triclinic WSe₆ICl₆ in No. 2
functional: r2SCAN+rVV10
formation energy from the elements: -0.55 eV/atom